Relaxed structures from a DFT study of these cases:
- (1-ethyl-1,4-cyclohexadiene)(ethylbenzene)ruthenium adsorbed on a full inhibitor layer of acetylacetone (enol) (bound by Hacac → C5H7O2* + ½ H2; 2.7 per nm²) on bare Cu(111)
- the reaction [C5H7O2]* + Ru(PhEt)(Et-chd) → [C5H7O2]Ru(PhEt)* + Et-chd (Ru(PhEt)(Et-chd) = (1-ethyl-1,4-cyclohexadiene)(ethylbenzene)ruthenium) at a full inhibitor layer of acetylacetone (enol) (bound by Hacac → C5H7O2* + ½ H2; 2.7 per nm²) on bare Cu(111)
- the reaction Ru(PhEt)(Et-chd) → Ru(PhEt)* + Et-chd* (Ru(PhEt)(Et-chd) = (1-ethyl-1,4-cyclohexadiene)(ethylbenzene)ruthenium) at a full inhibitor layer of acetylacetone (enol) (bound by Hacac → C5H7O2* + ½ H2; 2.7 per nm²) on bare Cu(111)
- (1-ethyl-1,4-cyclohexadiene)(ethylbenzene)ruthenium adsorbed on a full inhibitor layer of acetylacetone (enol) (bound by Hacac → C5H7O2* + ½ H2; 2.7 per nm²), less one molecule per cell, on bare Cu(111)
- the reaction Ru(PhEt)(Et-chd) → Ru(Et-chd)* + PhEt* (Ru(PhEt)(Et-chd) = (1-ethyl-1,4-cyclohexadiene)(ethylbenzene)ruthenium) at a full inhibitor layer of acetylacetone (enol) (bound by Hacac → C5H7O2* + ½ H2; 2.7 per nm²), less one molecule per cell, on bare Cu(111)
- the reaction Ru(PhEt)(Et-chd) → Ru(PhEt)* + Et-chd* (Ru(PhEt)(Et-chd) = (1-ethyl-1,4-cyclohexadiene)(ethylbenzene)ruthenium) at a full inhibitor layer of acetylacetone (enol) (bound by Hacac → C5H7O2* + ½ H2; 2.7 per nm²), less one molecule per cell, on bare Cu(111)
- the reaction [C5H7O2]* + Ru(PhEt)(Et-chd) → [C5H7O2]Ru(PhEt)* + Et-chd (Ru(PhEt)(Et-chd) = (1-ethyl-1,4-cyclohexadiene)(ethylbenzene)ruthenium) at a full inhibitor layer of acetylacetone (enol) (bound by Hacac → C5H7O2* + ½ H2; 2.7 per nm²), less one molecule per cell, on bare Cu(111)

They can include metastable forms and reference structures, such as a clean host or a free molecule. Learned potentials proposed many of the starting structures, and made any amorphous part.

A slab (C31Cu108H43O6Ru), relaxed in r2SCAN+rVV10 with the first 54 atoms held:
189
Lattice="13.0813 0 0 -6.5407 11.3288 0 0 0 27.5" pbc="T T F"
Cu 2.907 0 6
Cu 7.267 0 6
Cu 11.628 0 6
Cu 0.727 1.259 6
Cu 5.087 1.259 6
Cu 9.448 1.259 6
Cu -1.454 2.518 6
Cu 2.907 2.518 6
Cu 7.267 2.518 6
Cu 0.727 3.776 6
Cu 5.087 3.776 6
Cu 9.448 3.776 6
Cu -1.454 5.035 6
Cu 2.907 5.035 6
Cu 7.267 5.035 6
Cu -3.634 6.294 6
Cu 0.727 6.294 6
Cu 5.087 6.294 6
Cu -1.454 7.553 6
Cu 2.907 7.553 6
Cu 7.267 7.553 6
Cu -3.634 8.811 6
Cu 0.727 8.811 6
Cu 5.087 8.811 6
Cu -5.814 10.07 6
Cu -1.453 10.07 6
Cu 2.907 10.07 6
Cu 1.454 0 8.055
Cu 5.814 0 8.055
Cu 10.174 0 8.055
Cu -0.727 1.259 8.055
Cu 3.634 1.259 8.055
Cu 7.994 1.259 8.055
Cu 1.454 2.518 8.055
Cu 5.814 2.518 8.055
Cu 10.174 2.518 8.055
Cu -0.727 3.776 8.055
Cu 3.634 3.776 8.055
Cu 7.994 3.776 8.055
Cu -2.907 5.035 8.055
Cu 1.454 5.035 8.055
Cu 5.814 5.035 8.055
Cu -0.727 6.294 8.055
Cu 3.634 6.294 8.055
Cu 7.994 6.294 8.055
Cu -2.907 7.553 8.055
Cu 1.454 7.553 8.055
Cu 5.814 7.553 8.055
Cu -5.087 8.811 8.055
Cu -0.727 8.811 8.055
Cu 3.634 8.811 8.055
Cu -2.907 10.07 8.055
Cu 1.454 10.07 8.055
Cu 5.814 10.07 8.055
Cu 2.162 1.264 10.085
Cu 6.555 1.257 10.107
Cu 10.91 1.257 10.114
Cu -0.015 2.509 10.124
Cu 4.342 2.507 10.095
Cu 8.71 2.51 10.102
Cu 10.892 3.734 10.12
Cu 2.171 3.771 10.103
Cu 6.548 3.76 10.109
Cu -0.001 5.025 10.081
Cu 4.348 5.02 10.086
Cu 8.716 5.033 10.124
Cu -2.208 6.285 10.099
Cu 2.178 6.285 10.085
Cu 6.535 6.27 10.103
Cu 4.342 7.538 10.082
Cu -0.003 7.551 10.074
Cu -2.204 8.814 10.149
Cu 2.163 8.793 10.097
Cu 6.529 8.796 10.081
Cu -4.374 10.044 10.105
Cu -0.022 10.048 10.129
Cu 4.341 10.053 10.08
Cu -2.168 11.309 10.084
Cu 2.17 11.307 10.073
Cu 6.543 11.311 10.117
Cu -4.358 7.55 10.165
Cu 2.923 0.026 12.03
Cu 0.692 1.168 12.131
Cu 9.44 1.183 12.087
Cu 5.103 1.269 12.105
Cu 2.962 2.525 12.139
Cu 9.495 3.738 12.114
Cu 0.705 3.83 12.118
Cu 5.063 3.779 12.111
Cu -1.457 5.006 12.064
Cu 0.715 6.272 12.098
Cu 5.049 6.283 12.131
Cu -1.413 7.52 12.075
Cu 7.193 7.517 12.107
Cu 5.043 8.785 12.101
Cu 2.884 10.04 12.133
Cu 7.219 10.033 12.144
Cu 0.738 11.309 12.134
Cu 5.051 11.266 12.117
Cu 7.245 2.461 12.188
Cu 2.909 5.074 12.157
Cu 7.202 5.059 12.152
Cu 9.456 6.275 12.21
Cu 2.903 7.544 12.153
Cu -3.624 8.826 12.241
Cu 0.745 8.797 12.198
Cu -1.413 10.088 12.211
Cu 11.627 2.47 12.257
O 1.447 2.504 13.584
O 8.123 3.737 13.665
O -5.025 9.212 13.908
O -2.302 9.761 14.014
O 9.332 6.335 14.192
H -1.473 7.173 14.213
O 11.705 2.301 14.296
Ru 1.43 7.219 14.281
H 3.304 8.172 14.314
H -0.256 4.935 14.644
H 5.212 0.831 14.656
H 3.651 2.261 14.889
C 1.566 2.618 14.876
C 8.335 3.606 14.942
H 4.052 6.083 14.868
C -0.594 7.094 14.851
C -5.058 9.962 14.946
H 6.149 10.937 14.892
H 8.226 1.479 14.987
H 3.203 3.945 14.954
C -2.64 10.544 14.965
H 3.544 10.583 14.956
C 0.041 5.859 15.129
H 6.473 6.827 15.103
H -0.389 9.193 15.195
C 2.94 2.954 15.343
C -0.86 2.3 15.439
H 6.729 2.307 15.365
H 6.209 5.113 15.394
C 9.315 5.879 15.359
C 3.382 8.498 15.383
H 1.954 10.092 15.422
C 4.951 0.152 15.483
C 7.81 2.336 15.531
C -0.02 8.231 15.516
H 6.077 9.302 15.518
C 6.672 10.217 15.537
C -3.935 10.599 15.494
C 8.925 4.567 15.736
C 3.011 9.92 15.663
H -0.668 10.952 15.726
C 0.516 2.47 15.752
C 5.998 6.111 15.782
C 4.489 6.327 15.844
C 1.122 5.935 16.068
H -3.262 7.828 16.086
H 1.719 5.045 16.214
C 4.076 7.713 16.219
H 4.623 0.728 16.346
H 10.309 1.875 16.28
H -4.105 11.252 16.34
H 3.039 2.946 16.429
C -3.357 6.815 16.472
H 6.72 10.625 16.546
C 11.303 2.142 16.623
H 8.014 2.246 16.598
H 4.056 5.619 16.565
H 0.755 2.535 16.808
H 8.991 4.339 16.793
H 6.474 6.193 16.762
H -2.391 6.503 16.884
C 0.433 8.075 16.902
C 3.302 10.319 17.07
H 11.25 3.088 17.17
C 1.034 6.893 17.165
H 11.679 1.38 17.309
H 8.998 6.791 17.287
H 2.957 11.298 17.388
H 0.669 10.086 17.532
C 4.457 8.18 17.593
H 5.552 8.151 17.703
C 0.171 9.172 17.884
H -0.903 9.405 17.855
C 3.95 9.543 17.935
H 1.448 6.646 18.136
H 4.096 7.444 18.33
H 4.131 9.898 18.946
C 0.598 8.882 19.313
H 1.673 8.698 19.366
H 0.082 8.004 19.707
H 0.37 9.728 19.963

A slab (C15Cu108H21O6), relaxed in r2SCAN+rVV10 with the first 54 atoms held:
150
Lattice="13.0813 0 0 -6.5407 11.3288 0 0 0 25" pbc="T T F"
Cu 2.907 0 6
Cu 7.267 0 6
Cu 11.628 0 6
Cu 0.727 1.259 6
Cu 5.087 1.259 6
Cu 9.448 1.259 6
Cu -1.454 2.518 6
Cu 2.907 2.518 6
Cu 7.267 2.518 6
Cu 0.727 3.776 6
Cu 5.087 3.776 6
Cu 9.448 3.776 6
Cu -1.454 5.035 6
Cu 2.907 5.035 6
Cu 7.267 5.035 6
Cu -3.634 6.294 6
Cu 0.727 6.294 6
Cu 5.087 6.294 6
Cu -1.454 7.553 6
Cu 2.907 7.553 6
Cu 7.267 7.553 6
Cu -3.634 8.811 6
Cu 0.727 8.811 6
Cu 5.087 8.811 6
Cu -5.814 10.07 6
Cu -1.453 10.07 6
Cu 2.907 10.07 6
Cu 1.454 0 8.056
Cu 5.814 0 8.056
Cu 10.174 0 8.056
Cu -0.727 1.259 8.056
Cu 3.634 1.259 8.056
Cu 7.994 1.259 8.056
Cu 1.454 2.518 8.056
Cu 5.814 2.518 8.056
Cu 10.174 2.518 8.056
Cu -0.727 3.776 8.056
Cu 3.634 3.776 8.056
Cu 7.994 3.776 8.056
Cu -2.907 5.035 8.056
Cu 1.454 5.035 8.056
Cu 5.814 5.035 8.056
Cu -0.727 6.294 8.056
Cu 3.634 6.294 8.056
Cu 7.994 6.294 8.056
Cu -2.907 7.553 8.056
Cu 1.454 7.553 8.056
Cu 5.814 7.553 8.056
Cu -5.087 8.811 8.056
Cu -0.727 8.811 8.056
Cu 3.634 8.811 8.056
Cu -2.907 10.07 8.056
Cu 1.454 10.07 8.056
Cu 5.814 10.07 8.056
Cu 2.176 1.25 10.132
Cu 6.551 1.255 10.1
Cu 10.908 1.256 10.097
Cu -0.001 2.508 10.099
Cu 4.339 2.502 10.103
Cu 8.712 2.509 10.099
Cu 2.178 3.754 10.12
Cu 6.544 3.761 10.103
Cu 10.895 3.756 10.117
Cu 0.003 5.021 10.085
Cu 4.349 5.026 10.081
Cu 8.712 5.025 10.13
Cu -2.213 6.284 10.104
Cu 2.176 6.289 10.088
Cu 6.53 6.269 10.099
Cu -0.005 7.541 10.078
Cu 4.348 7.539 10.083
Cu 8.718 7.53 10.135
Cu -2.194 8.806 10.108
Cu 2.171 8.798 10.089
Cu 6.536 8.816 10.108
Cu -4.378 10.056 10.113
Cu -0.022 10.053 10.111
Cu 4.349 10.053 10.083
Cu -2.191 11.307 10.098
Cu 2.173 11.31 10.076
Cu 6.542 11.319 10.12
Cu 2.905 0.021 12.111
Cu 0.712 1.22 12.127
Cu 9.445 1.196 12.1
Cu 5.119 1.251 12.088
Cu 9.503 3.74 12.132
Cu 0.736 3.824 12.125
Cu 5.054 3.787 12.096
Cu -1.441 5.041 12.087
Cu 2.903 5.059 12.129
Cu 7.194 5.071 12.148
Cu 0.731 6.295 12.133
Cu 5.044 6.291 12.134
Cu -1.416 7.523 12.095
Cu 2.889 7.543 12.139
Cu 7.208 7.533 12.11
Cu -3.664 8.742 12.129
Cu 0.737 8.784 12.139
Cu 5.037 8.779 12.123
Cu 2.886 10.035 12.136
Cu 0.742 11.294 12.131
Cu 5.026 11.28 12.103
Cu 2.919 2.542 12.209
Cu 7.241 2.453 12.156
Cu 11.593 2.482 12.166
Cu 9.445 6.264 12.237
Cu -1.393 10.045 12.179
Cu 7.227 10.02 12.187
O 8.002 3.747 13.622
O -2.953 10.082 13.632
O 0.009 2.487 13.688
O 2.815 1.989 14.123
O -5.751 10.587 14.087
O 9.386 6.236 14.241
H -1.427 4.401 14.822
C 0.091 2.934 14.902
C 8.012 3.641 14.919
C -2.934 10.092 14.932
H 6.419 2.246 15.021
H 8.014 1.53 15.086
H -1.176 8.925 15.146
H -0.906 10.652 15.195
C 2.521 2.435 15.266
H 11.088 2.818 15.312
C -5.374 10.561 15.285
C 7.419 2.377 15.448
C -1.17 3.528 15.437
C 9.204 5.802 15.404
C -1.587 9.862 15.536
C 1.248 2.9 15.666
C -4.048 10.314 15.723
C 8.546 4.596 15.763
H 12.505 0.242 15.97
H 4.315 3.314 15.964
H 4.224 1.571 16.208
C 3.649 2.497 16.261
C 6.639 10.79 16.321
H -2.225 6.711 16.383
H -3.7 7.664 16.42
H 6.05 9.873 16.418
H 7.369 2.354 16.536
H -1.093 3.832 16.48
C -3.309 6.648 16.515
H -1.609 9.835 16.624
H 1.166 3.28 16.676
H 8.486 4.381 16.822
H -3.884 10.319 16.793
H 3.312 2.672 17.281
H -6.037 11.053 17.297
H -3.529 6.258 17.507

A slab (C31Cu108H43O6Ru), relaxed in r2SCAN+rVV10 with the first 54 atoms held:
189
Lattice="13.0813 0 0 -6.5407 11.3288 0 0 0 27.5" pbc="T T F"
Cu 2.907 0 6
Cu 7.267 0 6
Cu 11.628 0 6
Cu 0.727 1.259 6
Cu 5.087 1.259 6
Cu 9.448 1.259 6
Cu -1.454 2.518 6
Cu 2.907 2.518 6
Cu 7.267 2.518 6
Cu 0.727 3.776 6
Cu 5.087 3.776 6
Cu 9.448 3.776 6
Cu -1.454 5.035 6
Cu 2.907 5.035 6
Cu 7.267 5.035 6
Cu -3.634 6.294 6
Cu 0.727 6.294 6
Cu 5.087 6.294 6
Cu -1.454 7.553 6
Cu 2.907 7.553 6
Cu 7.267 7.553 6
Cu -3.634 8.811 6
Cu 0.727 8.811 6
Cu 5.087 8.811 6
Cu -5.814 10.07 6
Cu -1.453 10.07 6
Cu 2.907 10.07 6
Cu 1.454 0 8.055
Cu 5.814 0 8.055
Cu 10.174 0 8.055
Cu -0.727 1.259 8.055
Cu 3.634 1.259 8.055
Cu 7.994 1.259 8.055
Cu 1.454 2.518 8.055
Cu 5.814 2.518 8.055
Cu 10.174 2.518 8.055
Cu -0.727 3.776 8.055
Cu 3.634 3.776 8.055
Cu 7.994 3.776 8.055
Cu -2.907 5.035 8.055
Cu 1.454 5.035 8.055
Cu 5.814 5.035 8.055
Cu -0.727 6.294 8.055
Cu 3.634 6.294 8.055
Cu 7.994 6.294 8.055
Cu -2.907 7.553 8.055
Cu 1.454 7.553 8.055
Cu 5.814 7.553 8.055
Cu -5.087 8.811 8.055
Cu -0.727 8.811 8.055
Cu 3.634 8.811 8.055
Cu -2.907 10.07 8.055
Cu 1.454 10.07 8.055
Cu 5.814 10.07 8.055
Cu 8.728 0.003 10.126
Cu 6.547 1.248 10.098
Cu 2.156 1.254 10.086
Cu 10.89 1.251 10.135
Cu -0.002 2.516 10.1
Cu 4.354 2.494 10.065
Cu 8.727 2.492 10.141
Cu 2.176 3.77 10.09
Cu 6.549 3.76 10.082
Cu 10.892 3.759 10.115
Cu -0.003 5.03 10.08
Cu 4.351 5.016 10.064
Cu 8.718 5.027 10.12
Cu -2.214 6.281 10.118
Cu 2.178 6.281 10.092
Cu 6.539 6.291 10.119
Cu -0.009 7.536 10.079
Cu 4.333 7.539 10.075
Cu -2.199 8.805 10.14
Cu 2.17 8.797 10.088
Cu 6.533 8.795 10.079
Cu -4.363 10.04 10.096
Cu -0.015 10.038 10.122
Cu 4.351 10.073 10.098
Cu -2.171 11.295 10.086
Cu 6.528 11.326 10.111
Cu 8.72 7.542 10.18
Cu 2.905 0.041 12.054
Cu 5.068 1.246 12.101
Cu 0.783 1.275 12.144
Cu 7.212 2.429 12.126
Cu 2.915 2.512 12.116
Cu -1.438 2.563 12.129
Cu 5.046 3.743 12.062
Cu 9.51 3.757 12.142
Cu -1.415 5.023 12.119
Cu 2.936 5.002 12.132
Cu 7.194 5.052 12.108
Cu 0.712 6.293 12.135
Cu 5.036 6.272 12.098
Cu -1.421 7.507 12.091
Cu 5.033 8.781 12.074
Cu 2.877 10.007 12.128
Cu 7.253 10.067 12.077
Cu 0.714 11.279 12.119
Cu 0.769 3.826 12.159
Cu 9.452 6.259 12.243
Cu 2.879 7.531 12.177
Cu 7.173 7.521 12.17
Cu -3.597 8.811 12.219
Cu 0.738 8.766 12.169
Cu -1.417 10.073 12.217
Cu 5.047 11.228 12.152
Cu 9.454 1.196 12.269
O 12.37 1.227 13.618
O 7.886 3.699 13.575
O 7.942 8.799 13.751
O -2.462 9.585 13.966
Ru 2.103 6.026 14.239
O 9.187 6.16 14.243
O 9.507 1.105 14.323
H 4.665 7.286 14.364
H 5.126 4.879 14.484
H 5.663 2.78 14.657
H -1.445 4.319 14.72
C 7.523 3.747 14.827
H 5.75 9.834 14.84
H 4.387 0.903 14.867
C -0.621 1.48 14.892
H 0.925 2.897 14.87
H -1.593 6.752 14.872
C -5.248 9.426 14.872
C -2.909 10.28 14.937
H 1.49 1.24 14.976
H 7.005 1.701 14.965
H 3.117 3.496 14.999
C 4.031 6.642 14.972
H 3.378 9.183 15.011
H 0.064 6.259 15.082
C 6.584 2.669 15.244
C 0.724 1.926 15.346
C 3.182 4.525 15.344
C 4.499 5.252 15.299
C 8.697 5.893 15.363
H -0.967 11.051 15.401
C 4.527 0.012 15.495
C 10.025 1.203 15.463
C 6.489 9.387 15.519
C -4.208 10.148 15.454
C -0.942 6.225 15.579
C 7.918 4.747 15.685
C -1.374 4.782 15.711
H 6.183 8.347 15.659
C 11.398 1.393 15.767
C 3.023 7.226 15.774
H -0.565 8.843 15.764
H 1.837 9.021 15.836
C 2.888 8.716 15.874
H -2.354 4.683 16.184
C 2.19 5.086 16.175
H 5.084 5.183 16.234
H -3.49 7.662 16.195
H 6.341 2.695 16.306
H -0.671 4.192 16.3
H 0.798 2.031 16.429
H -4.436 10.693 16.361
H 4.283 0.271 16.525
H 8.286 0.47 16.486
H 1.324 4.505 16.473
C 8.934 6.854 16.501
H 6.463 9.913 16.471
C 9.091 1.186 16.653
H 7.554 4.687 16.704
H 11.63 1.563 16.811
H 8.649 2.179 16.758
C -0.838 7.019 16.845
H 7.982 7.273 16.837
C -0.618 8.396 16.753
C 2.526 6.357 16.914
C 3.512 9.193 17.192
H 3.708 10.263 17.176
H 9.371 6.335 17.357
H 1.64 6.793 17.376
H 4.462 8.686 17.374
H 9.608 0.95 17.581
H 3.278 6.221 17.714
H -0.27 10.237 17.797
C -0.453 9.172 17.89
H 2.854 8.975 18.036
C -0.911 6.444 18.113
H -1.087 5.379 18.211
C -0.516 8.585 19.152
C -0.752 7.221 19.257
H -0.386 9.188 20.043
H -0.809 6.755 20.234

A slab (C31Cu108H43O6Ru), relaxed in r2SCAN+rVV10 with the first 54 atoms held:
189
Lattice="13.0813 0 0 -6.5407 11.3288 0 0 0 27.5" pbc="T T F"
Cu 2.907 0 6
Cu 7.267 0 6
Cu 11.628 0 6
Cu 0.727 1.259 6
Cu 5.087 1.259 6
Cu 9.448 1.259 6
Cu -1.454 2.518 6
Cu 2.907 2.518 6
Cu 7.267 2.518 6
Cu 0.727 3.776 6
Cu 5.087 3.776 6
Cu 9.448 3.776 6
Cu -1.454 5.035 6
Cu 2.907 5.035 6
Cu 7.267 5.035 6
Cu -3.634 6.294 6
Cu 0.727 6.294 6
Cu 5.087 6.294 6
Cu -1.454 7.553 6
Cu 2.907 7.553 6
Cu 7.267 7.553 6
Cu -3.634 8.811 6
Cu 0.727 8.811 6
Cu 5.087 8.811 6
Cu -5.814 10.07 6
Cu -1.453 10.07 6
Cu 2.907 10.07 6
Cu 1.454 0 8.055
Cu 5.814 0 8.055
Cu 10.174 0 8.055
Cu -0.727 1.259 8.055
Cu 3.634 1.259 8.055
Cu 7.994 1.259 8.055
Cu 1.454 2.518 8.055
Cu 5.814 2.518 8.055
Cu 10.174 2.518 8.055
Cu -0.727 3.776 8.055
Cu 3.634 3.776 8.055
Cu 7.994 3.776 8.055
Cu -2.907 5.035 8.055
Cu 1.454 5.035 8.055
Cu 5.814 5.035 8.055
Cu -0.727 6.294 8.055
Cu 3.634 6.294 8.055
Cu 7.994 6.294 8.055
Cu -2.907 7.553 8.055
Cu 1.454 7.553 8.055
Cu 5.814 7.553 8.055
Cu -5.087 8.811 8.055
Cu -0.727 8.811 8.055
Cu 3.634 8.811 8.055
Cu -2.907 10.07 8.055
Cu 1.454 10.07 8.055
Cu 5.814 10.07 8.055
Cu 8.722 0.004 10.107
Cu 6.54 1.236 10.073
Cu 2.174 1.259 10.128
Cu 10.892 1.262 10.119
Cu 0.002 2.523 10.104
Cu 4.329 2.501 10.109
Cu 8.723 2.51 10.127
Cu 6.534 3.757 10.067
Cu 10.882 3.754 10.135
Cu 0.001 5.012 10.079
Cu 4.339 5.021 10.092
Cu 8.726 5.011 10.121
Cu -2.2 6.287 10.102
Cu 2.18 6.286 10.082
Cu 6.528 6.285 10.065
Cu -0.011 7.549 10.068
Cu 4.35 7.542 10.075
Cu 8.725 7.529 10.123
Cu -2.194 8.812 10.107
Cu 2.168 8.795 10.099
Cu 6.545 8.819 10.1
Cu -0.014 10.042 10.12
Cu -4.381 10.057 10.118
Cu 4.345 10.054 10.073
Cu -2.19 11.306 10.095
Cu 6.544 11.315 10.121
Cu 2.179 3.764 10.157
Cu 2.893 0.035 12.1
Cu 0.713 1.223 12.114
Cu 5.116 1.246 12.094
Cu 7.204 2.498 12.081
Cu 11.632 2.499 12.144
Cu 5.087 3.774 12.1
Cu -1.435 5.035 12.076
Cu 7.196 5.019 12.066
Cu 0.684 6.304 12.072
Cu 5.084 6.291 12.107
Cu -1.433 7.533 12.105
Cu 7.225 7.514 12.092
Cu 2.933 7.556 12.148
Cu -3.669 8.729 12.134
Cu 5.064 8.796 12.084
Cu 2.887 10.039 12.126
Cu 0.713 11.29 12.12
Cu 5.031 11.282 12.087
Cu 9.413 1.188 12.213
Cu 2.919 2.532 12.229
Cu 9.426 3.764 12.211
Cu 0.756 3.863 12.212
Cu 2.922 5.079 12.197
Cu 9.43 6.291 12.208
Cu 0.746 8.764 12.211
Cu -1.407 10.044 12.172
Cu 7.237 10.036 12.218
O -3.03 10.075 13.617
O 0.023 2.361 13.724
O 9.14 2.436 13.885
O 9.318 5.171 13.944
O 2.914 2.226 14.21
Ru 1.93 6.481 14.206
O 7.192 10.029 14.216
H 5.187 6.545 14.464
H 3.879 4.433 14.627
H -1.118 5.026 14.682
H 3.791 8.594 14.687
H 7.382 0.764 14.823
H 7.452 6.875 14.828
C 8.431 2.593 14.94
C -2.966 10.049 14.916
H 11.236 1.023 15.001
C 0.009 2.036 14.981
C 8.548 5.075 14.957
H -1.079 10.987 15.029
C 3.524 5.339 15.11
H -1.782 6.585 15.128
H -1.023 9.244 15.073
C 3.475 7.662 15.151
C 4.45 6.517 15.278
C 2.497 2.003 15.372
H 11.125 2.721 15.403
C -1.081 5.809 15.445
H -0.067 6.248 15.419
H 1.543 9.53 15.401
C -5.434 9.914 15.378
C 8.126 3.845 15.486
C -1.578 10.109 15.452
C 7.927 1.339 15.581
C 11.732 1.826 15.562
C 8.086 6.362 15.565
H 8.942 7.018 15.734
C -4.064 9.944 15.749
C 1.139 1.879 15.765
H 8.778 0.721 15.882
C 2.381 5.314 15.939
H 4.492 1.599 16.023
H 1.788 4.409 16.036
C 2.332 7.636 15.983
H 5.009 6.507 16.232
C 1.532 8.868 16.275
H 5.792 10.398 16.313
H 7.289 1.527 16.443
H 7.496 3.867 16.366
H 6.222 8.699 16.383
C 3.544 1.915 16.456
H 7.531 6.224 16.491
H 0.492 8.584 16.459
C 6.626 9.713 16.47
H -1.526 10.134 16.54
H 11.757 1.578 16.623
H 0.968 1.63 16.805
H -2.413 4.796 16.784
C -1.408 5.237 16.821
H -3.854 9.898 16.811
H 3.685 2.916 16.878
C 2.223 6.448 16.923
H -2.403 7.79 16.929
H -0.726 4.408 17.04
H 3.249 1.244 17.262
H 1.242 6.433 17.401
H 3.092 9.93 17.359
C 2.061 9.599 17.513
H 7.038 9.84 17.47
H 2.979 6.449 17.73
H 1.45 10.474 17.744
C -1.912 7.496 17.849
C -1.347 6.224 17.956
H 2.044 8.943 18.387
H -2.291 9.383 18.8
C -1.845 8.398 18.903
C -0.72 5.885 19.157
H -0.269 4.902 19.255
C -1.212 8.049 20.09
C -0.65 6.784 20.213
H -1.156 8.755 20.91
H -0.152 6.498 21.132

A slab (C15Cu108H21O6), relaxed in r2SCAN+rVV10 with the first 54 atoms held:
150
Lattice="13.0813 0 0 -6.5407 11.3288 0 0 0 25" pbc="T T F"
Cu 2.907 0 6
Cu 7.267 0 6
Cu 11.628 0 6
Cu 0.727 1.259 6
Cu 5.087 1.259 6
Cu 9.448 1.259 6
Cu -1.454 2.518 6
Cu 2.907 2.518 6
Cu 7.267 2.518 6
Cu 0.727 3.776 6
Cu 5.087 3.776 6
Cu 9.448 3.776 6
Cu -1.454 5.035 6
Cu 2.907 5.035 6
Cu 7.267 5.035 6
Cu -3.634 6.294 6
Cu 0.727 6.294 6
Cu 5.087 6.294 6
Cu -1.454 7.553 6
Cu 2.907 7.553 6
Cu 7.267 7.553 6
Cu -3.634 8.811 6
Cu 0.727 8.811 6
Cu 5.087 8.811 6
Cu -5.814 10.07 6
Cu -1.453 10.07 6
Cu 2.907 10.07 6
Cu 1.454 0 8.056
Cu 5.814 0 8.056
Cu 10.174 0 8.056
Cu -0.727 1.259 8.056
Cu 3.634 1.259 8.056
Cu 7.994 1.259 8.056
Cu 1.454 2.518 8.056
Cu 5.814 2.518 8.056
Cu 10.174 2.518 8.056
Cu -0.727 3.776 8.056
Cu 3.634 3.776 8.056
Cu 7.994 3.776 8.056
Cu -2.907 5.035 8.056
Cu 1.454 5.035 8.056
Cu 5.814 5.035 8.056
Cu -0.727 6.294 8.056
Cu 3.634 6.294 8.056
Cu 7.994 6.294 8.056
Cu -2.907 7.553 8.056
Cu 1.454 7.553 8.056
Cu 5.814 7.553 8.056
Cu -5.087 8.811 8.056
Cu -0.727 8.811 8.056
Cu 3.634 8.811 8.056
Cu -2.907 10.07 8.056
Cu 1.454 10.07 8.056
Cu 5.814 10.07 8.056
Cu 0.008 -0.001 10.144
Cu 8.729 0.002 10.112
Cu 2.165 1.24 10.138
Cu 6.545 1.234 10.069
Cu 10.891 1.259 10.127
Cu -0.002 2.499 10.112
Cu 4.347 2.499 10.089
Cu 8.727 2.511 10.129
Cu 2.184 3.758 10.086
Cu 6.532 3.76 10.068
Cu 10.887 3.754 10.142
Cu -0.008 5.031 10.066
Cu 4.352 5.024 10.087
Cu 8.722 5.008 10.129
Cu -2.212 6.281 10.103
Cu 2.174 6.287 10.088
Cu 6.526 6.285 10.069
Cu -0.006 7.541 10.081
Cu 4.349 7.536 10.086
Cu 8.718 7.529 10.13
Cu -2.193 8.805 10.104
Cu 2.172 8.799 10.083
Cu 6.539 8.821 10.109
Cu -0.022 10.048 10.108
Cu -4.375 10.062 10.132
Cu 4.353 10.053 10.08
Cu -2.2 11.306 10.114
Cu 5.121 1.258 12.09
Cu 7.202 2.507 12.072
Cu 2.942 2.57 12.132
Cu 0.749 3.846 12.071
Cu 5.077 3.781 12.133
Cu -1.408 5.044 12.092
Cu 7.188 5.018 12.072
Cu 2.912 5.052 12.133
Cu 0.738 6.301 12.138
Cu 5.057 6.282 12.136
Cu -1.425 7.514 12.096
Cu 2.893 7.535 12.138
Cu 7.212 7.503 12.102
Cu -3.668 8.722 12.135
Cu 0.738 8.782 12.134
Cu 5.038 8.766 12.121
Cu 2.883 10.024 12.132
Cu 0.711 11.296 12.115
Cu 5.025 11.26 12.088
Cu 2.923 0.007 12.156
Cu 9.404 1.189 12.211
Cu 0.71 1.264 12.209
Cu -1.444 2.531 12.163
Cu 9.429 3.763 12.222
Cu 9.431 6.28 12.22
Cu -1.396 10.038 12.184
Cu 7.229 10.012 12.195
O -2.902 9.928 13.661
O 2.281 1.444 13.758
O -0.479 1.906 13.894
O 9.259 2.381 13.9
O 9.349 5.146 13.962
O -5.748 10.174 14.15
H 7.204 0.854 14.747
H 7.309 6.723 14.776
C 8.483 2.522 14.91
C 8.538 5.015 14.943
C 2.271 1.907 14.958
C -0.172 2.407 15.029
C -2.891 9.771 14.952
H 4.172 2.821 15.09
H -1.746 3.826 15.12
H -1.158 8.565 15.12
H -0.844 10.28 15.218
C -5.364 10.031 15.333
C 8.139 3.768 15.45
H 4.168 1.111 15.493
C 7.904 1.268 15.487
C 7.978 6.274 15.525
C -1.544 9.502 15.539
H 8.691 0.521 15.616
C 3.608 2.041 15.616
C 1.113 2.35 15.595
H 8.779 6.996 15.695
C -1.274 3.089 15.777
C -4.02 9.837 15.75
H 11.032 2.359 16.021
H 5.986 9.186 16.225
H 6.022 10.942 16.235
H 7.466 3.77 16.297
H 7.379 1.436 16.425
H 7.417 6.105 16.443
C 6.637 10.052 16.382
H 1.228 2.767 16.587
H -1.559 9.438 16.626
H 3.534 2.296 16.672
H -0.925 3.57 16.689
H -3.86 9.711 16.813
H 7.025 10.032 17.399
